Q: What does optB88-vdW//rev-vdW-DF2 give for an adsorbed layer of (CH3)3CN on Al-terminated Al3Ta(110) (surface cell area 1.86 nm²) (remark: not checked against measurements; the surface itself rearranges; at best metastable in rev-vdW-DF2; lies above a mixture of thinner and denser layers in rev-vdW-DF2; may be far too high, as forms that rebuild the surface were set aside)?
A: The adsorbate formation energy, averaged over all adsorbates at 4.8/nm², with respect to CH4(g), NH3(g) and H2(g) is 3.10 eV.

Q: What does RPBE//rev-vdW-DF2 give for NH-covered W(110) (surface cell area 1.14 nm²)?
A: The average formation energy per adsorbate at a coverage of 12.3 nm⁻², relative to gas-phase NH3 and H2 is -0.81 eV and the average formation energy per adsorbate at a coverage of 14.1 nm⁻², relative to gas-phase NH3 and H2 is -0.73 eV.